Simulation summary

With r²SCAN+rVV10, we obtain for the (11-20) surface of Pt2BiSb [P-6m2] a surface energy per unit area of 0.9 J/m^2.

With the study of doping limits (r²SCAN+rVV10, against HSE06's band edges), we obtain for SnSc₂Te₄ [C2/m] an n-type doping limit below the conduction band minimum of 0.31 eV and a p-type doping limit relative to the valence band maximum of -0.33 eV.

Calculations on Ni₃MgP₂ [C2/m] with GGA-PBEsol yield a B_0 of 163 GPa.

With r²SCAN+D4, we obtain for Zn₈P₈TeSe₈S₁₅ [P1] a formation enthalpy of -0.5 eV per atom.

Calculations on Ba₂SiTe₄ [P2₁/m] with the study of doping limits (r²SCAN+rVV10, against HSE06's band edges) yield an n-type doping limit below the conduction band minimum of 0.62 eV.

Calculations on Sb3Se4 [C2/m] with r²SCAN+D4 yield a modulus of elasticity in shear of 13 GPa and a modulus of elasticity in tension of 33 GPa.

With r²SCAN+rVV10, we obtain for Sn₁₆In₃₁ZrS₁₆ [P2] a calculated density of 5.18 g/cm³, a decomposition energy (negative if stable) of 119 meV/atom, a cohesive energy per atom of 3.30 eV per atom and an electronic DOS g(E_F) of 0.01 per eV per atom.

With r2SCAN meta-GGA, we obtain for SrSiN₂ [Cmce] a net magnetic moment μ of 0.0 μB per atom.